first transition state in the aqueous cleavage of the Si-C bond of Si(OH)F2-CH3 (a cluster model of a low-k organosilicate) by OH⁻ with N(CH3)4⁺, 3 further explicit waters, etchant at 1 mol/L, its parts already together, associative path; at this point: Si-O forms and 2 H transfers; B3LYP-D4/C-PCM; d(Si–C) for the bond to the leaving group: 1.855 Å; absolute value of the imaginary frequency: 124 cm^-1; length of the forming Si–O bond: 2.182 Å; entering group–reaction centre–leaving group angle: 85 deg
the intermediate in the aqueous oxidation of the Si-C bond of Si(OH)2F-CH2SiH3 (a cluster model of SiC or SiCO) by H2O2 with F⁻, 3 further explicit waters, etchant at 1 mol/L, its parts already together, multistep oxidation; at this point: adduct; B3LYP-D4/C-PCM; d(Si–C) for the bond to the leaving group: 1.872 Å